SiO<sub>2</sub> on (111)-oriented Si, Si atom (bonded to 4 O at 1.59 to 1.64 Å; 4.0 Å from the defect's centre; 2.2 Å into the amorphous SiO2 from the interface) at an O dangling bond (backed by one Si) (charge 0; spin moment 1 μB; 4.2 Å into the amorphous SiO2 from the interface) in a stack; r2SCAN ΔSCF on HSE06 geometries (remark: atoms' shifts narrowly missed their lab check; one small model of the interface; the mean of any spin-split line; atoms move off their sites; the defect has rebonded away from its first site; the frozen core made Si's shifts 12% too large in test molecules); defect-induced shift in the Si 2p binding energy of the same atom 0.24 eV